When TlAcSe2 (R-3m, No. 166) is calculated with r2SCAN+rVV10, the formation enthalpy is -1.64 eV atom⁻¹.

We ran r²SCAN on Ti3Ni2Pd2Sb4 (Pm, No. 6) and found that its formation enthalpy is -0.51 eV atom⁻¹.

When Sr2NdCu2GaO7 (Ima2) is calculated with r²SCAN, the formation enthalpy is -2.33 eV atom⁻¹.

When YAu3Al (P2_1/m, No. 11) is calculated with r²SCAN, the formation enthalpy is -0.72 eV atom⁻¹.